First-principles data

[WO2F3(OH)]³⁻(aq), octahedral coordination, spin doublet by B3LYP-D4/C-PCM with 12 explicit outer waters -> average bond distance r(W–F) 2.086 Å, d_avg(W=O) 1.818 Å, mean W–O(hydroxo) distance 2.039 Å, number of solute–outer water hydrogen bonds with the solute as donor 1, number of H-bonds accepted from outer-shell waters 11